Simulation summary

N12-SX run on GaMnRh2 (#225) finished: computed energy gap = 0.00 eV
DFT-r2SCAN run on IrPSi (#31) (remark: doubtful: the gap is so narrow that the bands may be crossed or inverted) finished: computed energy gap = 0.10 eV
WC run on Ag2InNi3 (#5), pressurized to 20 GPa finished: computed energy gap = 0.00 eV
mBEEF run on Ba2O6RuSr (#87) finished: computed energy gap = 0.00 eV
LDA (VWN) run on CaCu (#221), in the unit cell of CaZn finished: computed energy gap = 0.00 eV
RS-DDH run on BaO8Sr3 (#69), -2% uniaxial strain parallel to [001] finished: computed energy gap = 5.36 eV
DFT-r2SCAN run on GeSc4Sn3 (#25) finished: computed energy gap = 0.00 eV
TM run on Ga3U (#123) (remark: not the ground state) finished: computed energy gap = 0.00 eV; vs experimental value: Ga3U (Cu3Au type, Pm-3m): band gap 0 eV (a metal, no gap)
HISS+SOC run on CdHg3Te4 (#121), (100) in-plane biaxial strain of +2% finished: computed energy gap = 0.24 eV
v2-sregTM run on AgIn2Zn (#166) finished: computed energy gap = 0.00 eV
DFT-PBEsol run on CrFe3Ta4 (#139), ordered I4/mmm structure with 42% unlike-atom pairs finished: computed energy gap = 0.00 eV
PBEsol0 run on BGaIn2N4 (#121) finished: computed energy gap = 2.46 eV
DD-PBE0 run on FIrSe (#156) finished: computed energy gap = 1.94 eV
DFT-r2SCAN run on CdMg2S2Te (#36), (001) in-plane biaxial strain of +3% finished: computed energy gap = 2.46 eV
DFT-HSE06 run on NiSi4Ti (#22) finished: computed energy gap = 0.00 eV
DFT-HSE06 run on Cu2GePbS2Se2 (#5), in the unit cell of Cu2CdGeS2Se2 finished: computed energy gap = 1.32 eV